DFT results

formula; theory; remark; conduction offset (film less substrate) [eV]
R-3m TlBiS2(01-12) on P4/nmm ThOSe(001); r²SCAN+rVV10 with HSE06 band edges; this method missed its lab check; -0.35
orthorhombic Bi2O2S(011)/tetragonal PbTiO3(100) junction; r²SCAN+rVV10 with HSE06 band edges; this method missed its lab check; -1.42
polar orthorhombic ZrO2(100)/tetragonal CaO2(001) junction; r²SCAN+rVV10 with HSE06 band edges; this method missed its lab check; -0.28
tetragonal ZnSnAs2(100)/cubic GaSb(100) junction, coincidence cell 2; HSE06 hybrid DFT; not checked against measurements; -0.40
cubic InAs(110)/cubic CsPbF3(110) junction; r²SCAN+rVV10 with HSE06 band edges; -; -1.16
cubic K2PdCl6(100)/cubic PbSe(100) junction; r²SCAN+rVV10 with HSE06 band edges; this method missed its lab check; -0.15
cubic CsPbCl3(110)/orthorhombic Na2S5(110) junction; r²SCAN+rVV10 with HSE06 band edges; this method missed its lab check; -1.08
orthorhombic Bi2SiO5(100)/rhombohedral MnTiO3(01-12) junction; r²SCAN+rVV10 with HSE06 band edges; this method missed its lab check; -0.76
I-42m Zr3GeO8(001) on I23 Bi12GeO20(100); r²SCAN+rVV10 with HSE06 band edges; this method missed its lab check; 1.65
cubic PbSe(100)/tetragonal GeO2(100) junction; r²SCAN+rVV10 with HSE06 band edges; this method missed its lab check; 0.53
cubic SrO(100)/tetragonal Bi2O2Te(112) junction; r²SCAN+rVV10 with HSE06 band edges; -; 2.84
orthorhombic Si2CN4(100)/cubic PbSe(110) junction; r²SCAN+rVV10 with HSE06 band edges; this method missed its lab check; 3.58
P63/mmc Li3P(10-11) on I4/mmm Bi2O2Se(112); r²SCAN+rVV10 with HSE06 band edges; -; 1.38
cubic PbSe(110)/cubic GaP(110) junction; r²SCAN+rVV10 with HSE06 band edges; this method missed its lab check; -1.76
rhombohedral Bi2Te2S(0001)/monoclinic HfZrO4(001) [ferroelectric hafnia (100)] junction; r²SCAN+rVV10 with HSE06 band edges; this method missed its lab check; -2.79
cubic HgF2(110)/tetragonal Bi2O2Se(103) junction; r²SCAN+rVV10 with HSE06 band edges; -; -0.48
monoclinic Bi2Se3O10(110)/grossite CaAl4O7(11-1) junction; r²SCAN+rVV10 with HSE06 band edges; this method missed its lab check; -2.35
hexagonal AgCoO2(0001)/HfO2(011) [Pbca] junction; r²SCAN+rVV10 with HSE06 band edges; this method missed its lab check; -0.13
Fm-3m BaTe(100) on I-43d Bi4Si3O12(100); r²SCAN+rVV10 with HSE06 band edges; -; -0.21
cubic GaAs(111)B/cubic GaP(111)A junction, coincidence cell 4; r²SCAN+rVV10 with HSE06 band edges; not checked against measurements; -0.34
Fm-3m PbF2(111) on P63/mmc SrCuAs(0001); r²SCAN+rVV10 with HSE06 band edges; this method missed its lab check; 0.40
P21/m Bi2In4S9(101) on Cmcm Ta3N5(001); r²SCAN+rVV10 with HSE06 band edges; this method missed its lab check; -0.56
tetragonal AlInAs2(001) [zincblende (100)]/chalcopyrite MgGeP2(001) junction; r²SCAN+rVV10 with dielectric-dependent hybrid r²SCAN band edges; not checked against measurements; -0.14
I-42d MgGeAs2(001) on Fd-3m Ge(100), fit 3; HSE06 hybrid DFT; this method missed its lab check; 0.26